Within DFT (r2SCAN), an O atom (bonded to 1 In and 2 Ga; 3.42 Å from the defect) at an O vacancy (charge 0; the missing O was bonded to 2 In and 1 Ga; nearest metals In at 1.8 Å, In at 2.3 Å, Ga at 3.0 Å, Ga at 3.1 Å and Ga at 3.3 Å) in amorphous indium-gallium oxide (1:1 In:Ga) (remark: such values missed their lab check; a learned potential made the glass) is found to have a quadrupole coupling C_Q of ¹⁷O of 4.50 MHz and a field-gradient asymmetry η of 0.60.
Within PBEsol ΔSCF on HSE06 geometries, an O atom (bonded to 2 Hf at 1.98 to 1.99 Å with an angle of 128°; 2.5 Å into the amorphous HfO2 from the interface) in a stack of HfO2-on-silicon system with (001) substrate orientation (remark: atoms' shifts narrowly missed their lab check; one small model of the interface) is found to have a core-level O 1s binding-energy shift (relative to the mean line inside the amorphous HfO2) of -0.42 eV, an initial-state part of the O 1s shift (relative to the mean line inside the amorphous HfO2) of -0.21 eV and a final-state (screening) part of the O 1s shift (relative to the mean line inside the amorphous HfO2) of -0.21 eV.
rock-salt YSb (Fm-3m) (r2SCAN structure) was studied in PBEsol + Boltzmann transport with a constant mean free path (remark: the same calculation in r2SCAN missed its lab check; without dispersion, so weakly bound layers or chains may lie too far apart; the mean Hall coefficient's sign depends on the scattering that is assumed), where its ordinary weak-field Hall coefficient at 295 K (negative if electron-like) equals -7.47 ×10⁻¹⁰ m³/C.
zinc blende GaN with Er on 41.7% of the cation sites (stress-free, one quasi-random Ga28Er20N48 cell) was studied in r²SCAN+rVV10 (remark: not checked against measurements), where its lattice constant a equals 4.778 Å.
the decomposition of surface-bound Ru(CH3C(O)CHC(CH2)O)(acac) to adsorbed ruthenium mono(acetylacetonate) and adsorbed CH3C(O)CHC(CH2)O on the ruthenium (10-11) surface (acac: acetylacetonate) was studied in rev-vdW-DF2, where its Ru-O distance in the transition state (breaking bond) equals 2.93 Å, its magnitude of the transition state's imaginary frequency (rigid slab) equals 95 cm-1, its net Bader charge on the adsorbate in the transition state equals -1.39 e and its zero-point correction to the forward barrier equals -0.10 eV.
Within r²SCAN+rVV10, Y–Ge co-doped polar o-phase ZrO2 (Pca2_1) with Y on 6.25% and Ge on 3.12% of cation sites, compensated by vacancies on 1.56% of O sites (cell relaxed to zero stress, single Zr29Y2GeO63 SQS, all units switched together through Pbcm, oxygen penetrating the cation planes) is found to have a volume per cation site (at the transition state) of 33.33 Å³ and a calculated band gap (at the transition state) of 3.90 eV.
Y_i in diamond cubic Si (Fd-3m) (charge +1, spin 1, about C3v symmetry, nucleus: Y with 10 Si at 2.56 to 2.87 Å, part of the defect and with the most spin) was studied in DD-PBE0 on HSE06 geometries (remark: hardly checked against measurements for such a metal; the ground state is unsure; the orbital term is left out, and may be large; the isotropic part lacks core polarization), where its isotropic ⁸⁹Y hyperfine coupling a equals -0.21 MHz and its axial ⁸⁹Y hyperfine coupling b (A∥ = a + 2b) equals 0.61 MHz.
a rhombohedral HfO2 (111) slab model (space group R3, No. 146, 5 cation layers, no substrate) (per 44 Å² surface cell, 1 O replaced with F on the negative polar face and as many F⁻ added to the positive one, axes of the 5.1 × 5.1 × 5.1 Å cell) was studied in r²SCAN on r²SCAN+rVV10 geometries (remark: not checked against measurements; it may have no barrier to the lower form; only metastable), where its surface energy (mean of both faces, relative to the crystal and free HF and H2O at 0 K) equals 0.57 J/m2, its energy relative to the bulk monoclinic (P21/c) phase and free HF and H2O at 0 K equals 360.7 meV per cation and its vacuum level at the polarization's positive face minus that at its negative face equals 0.55 eV.
Within r²SCAN+rVV10, a full inhibitor layer of 1-hexyne (bound by BuCCH → C6H9* + ½ H2) on bare Mo(110) surface (lateral cell area 1.54 nm², 5.9 molecules per square nanometre) is found to have a diameter of the widest opening once the most weakly held molecule is removed of 0.6 Å, a fraction of the surface covered by the molecules' van der Waals spheres of 0.99, a diameter of the widest opening of 0.6 Å and a mean height of the molecules' top atoms above the surface of 7.6 Å.
Within r²SCAN+rVV10, the etch step *Ga + *OH + HF(g) → *Ga-F + H2O(g) (HF turning OH into H2O) on GaN(10-10) with all top-layer Ga and N atoms singly terminated by OH and H, respectively (cell area 0.99 nm²) is found to have a Ga-F distance at the transition state (a bond that the reaction forms) of 2.53 Å, a O-H distance at the transition state (a bond that the reaction forms) of 1.06 Å, a F-H distance at the transition state (a bond that the reaction breaks) of 1.35 Å and a O-Ga distance at the transition state (a bond that the reaction breaks) of 1.95 Å.
An O atom (bonded to 2 Ga and 2 Zn; 3.81 Å from the defect) at interstitial H (charge +1; as a hydroxyl; nearest metals Ga at 2.4 Å, Ga at 2.6 Å, Zn at 2.6 Å, Zn at 2.6 Å and Zn at 2.6 Å) in amorphous Ga-Zn oxide (Ga:Zn = 1:1) was studied in DFT (r2SCAN) (remark: such values missed their lab check; a learned potential made the glass; includes a lasting rearrangement of the glass), where its quadrupole coupling C_Q of ¹⁷O equals 2.60 MHz and its field-gradient asymmetry η equals 0.41.
gaseous GeO(OH)2 (name: dihydroxooxogermanium) was studied in ωB97X-D3(BJ), where its shortest Ge-O distance (center to ligand) equals 1.630 Å, its longest Ge-O distance (center to ligand) equals 1.742 Å, its smallest O-Ge-O angle equals 102 degrees and its largest O-Ge-O angle equals 129 degrees.
Within PBE0-D3(BJ)//ωB97X-D3(BJ), gaseous GaF3(C2H4) (name: (ethylene)trifluorogallium) (remark: not checked against measurements) is found to have a vertical ionization energy of 12.07 eV, an adiabatic ionization energy (the cation is in loosely held pieces) of 10.42 eV, an adiabatic electron affinity (the anion is rearranged) of 1.95 eV and an anion vertical detachment energy (the anion is rearranged) of 3.31 eV.
Within scalar-relativistic r²SCAN, an isolated neutral Li–Cs atom pair (spin-polarized (unrestricted), lowest state found) is found to have an expectation value of S² (0.8 Å apart) of 2.01, an expectation value of S² (0.9 Å apart) of 2.01, an expectation value of S² (1 Å apart) of 2.01, an expectation value of S² (1.1 Å apart) of 2.00, an expectation value of S² (1.2 Å apart) of 2.00 and an expectation value of S² (1.3 Å apart) of 2.00.
η2-AlCu (C2/m) was studied in r²SCAN + spin-orbit coupling (remark: not checked against measurements), where its ballistic conductance per area (across the (001) plane) equals 0.620 ×10¹⁵ S/m², its ballistic conductance per area (across the (100) plane) equals 0.551 ×10¹⁵ S/m², its ballistic conductance per area (across the (010) plane) equals 0.629 ×10¹⁵ S/m², its ballistic conductance per area (across the (110) plane) equals 0.627 ×10¹⁵ S/m², its ballistic conductance per area (across the (101) plane) equals 0.583 ×10¹⁵ S/m² and its ballistic conductance per area (across the (011) plane) equals 0.660 ×10¹⁵ S/m².
Within r²SCAN with HSE06 band edges, Si_O in anatase TiO2 (remark: a charge may not be stable; an unsure finite-size correction; the host's gap is unsure) is found to have a transition level above valence band (+6/+4) of 3.46 eV and a transition level below conduction band (+6/+4) of 0.17 eV.
Within DFT (PBEsol), Cu-site Au impurity at the edge dislocation (b = 1/2⟨110⟩) in Cu (Fm-3m) (slip vector 1/2⟨110⟩ on (111), line sense along ⟨112⟩, one defect per 8.7 Å of dislocation length) is found to have a distance from Au to its nearest atom (in the bulk) of 2.58 Å and a Löwdin charge of Au (in the bulk) of 0.14 e.
Within transition-state theory on rev-vdW-DF2//r²SCAN+rVV10 (no better than guessing on published processes), the initial uptake of GeCl4 with no inhibitor on bare Si(100), with buckled dimers (p(2×2)) versus methylated amorphous SiO2 (a model of SiOCH), with 2.8 Si-CH3 and 1.4 OH per nm² (precursor gas at 10 Pa) (remark: this method missed its lab check on sticking probabilities; first steps on ideal surfaces, not a film's selectivity; one patch of a glass that a learned potential made; the slab may have a lower form; this approach missed its lab check on selectivity; uptake on bare Si may be too low) is found to have a log10 of the uptake rate on bare Si over that on SiOCH (400 °C) of 7.8, a log10 of the uptake rate on bare Si over that on SiOCH (500 °C) of 7.0 and a log10 of the uptake rate on bare Si over that on SiOCH (600 °C) of 6.3.
An O atom (bonded to 3 In and 1 Ga; 2.92 Å from the defect) at an O vacancy holding one H (charge -1; as H on metal; the missing O was bonded to 4 In; nearest metals In at 1.7 Å, In at 1.9 Å, In at 2.2 Å, In at 3.1 Å and In at 3.7 Å) in amorphous In-Ga-Zn oxide (In:Ga:Zn = 10:1:1) was studied in LAK on r²SCAN geometries (remark: such values missed their lab check; a learned potential made the glass; it may ionize in a larger cell; metals trap two of the electrons, and in HSE06 such forms are almost never as stable as charge +1), where its quadrupole coupling C_Q of ¹⁷O equals 2.69 MHz.
Within r²SCAN (VASP), C substituting for Si at the (0001) stacking fault, (4,1) in Zhdanov notation, in SiC (P6_3mc) (polytype 4H, Zhdanov numbers along the outward normal of the Si face, net charge 0) (remark: not checked against measurements) is found to have a segregation energy (on the site nearest the fault plane, negative if bound, from the bulk's cubic site) of 0.015 eV and a segregation energy (on the lowest site near the fault, negative if bound, from the bulk's cubic site) of -0.011 eV.
Within r²SCAN-D4//ωB97X-D3(BJ), the electron-induced loss of a singly charged hydrogen cation from gas-phase IrH(CO)3 leaving neutral Ir(CO)3 and 2 free electrons (remark: not checked against measurements) is found to have a thermochemical threshold energy at 0 K of 16.85 eV.
gaseous MoOF4 (name: tetrafluorooxomolybdenum) was studied in ωB97X-D3(BJ), where its zero-point energy equals 0.360 eV, its lowest harmonic wavenumber equals 95 cm-1 and its highest harmonic wavenumber equals 1159 cm-1.
Within ωB97M-V without VV10//ωB97X-D3(BJ), gaseous Ir(C5Me5)(CO)2 (name: dicarbonyl(pentamethylcyclopentadienyl)iridium) is found to have a dipole moment of 4.70 D.
Within transition-state theory on HSE06-D3(BJ)//r²SCAN+rVV10, MoO2Cl2 adsorbed on a full inhibitor layer of CF3COOH (bound by CF3COOH + NH2* → C2O2F3* + NH3; 3.4 per nm²) on a-Si3N4 with 4.3 NH2/nm² and 4.3 NH/nm² (1.16 nm² supercell, gas pressure 10 Pa) (remark: not checked against measurements; one patch of a glass that a learned potential made; the slab has a lower form; with estimated vibrations) is found to have a log10 of the equilibrium fractional coverage by the intact molecule, ignoring reactions (400 °C) of -7.4.